According to RPBE//rev-vdW-DF2, the reaction SiHCl3* → SiCl3* + H* on Mo(110) (remark: it probably has a faster way to split; the saddle is mainly another motion than the bond's breaking; the reactant is unbound in this method, so this means little; the top lies below the separated reactants or products) has an activation barrier from the adsorbed reactant of -0.18 eV. According to r²SCAN+rVV10//rev-vdW-DF2, the reaction Ru(chd)(CO)2* → Ru(CO)2* + chd* on Ru(0001) (chd: 1,3-cyclohexadiene) (remark: the same calculation in rev-vdW-DF2 missed its lab check; DFT didn't follow the whole path; the saddle is mainly another motion than the bond's breaking) has an activation barrier from the adsorbed reactant of 1.42 eV.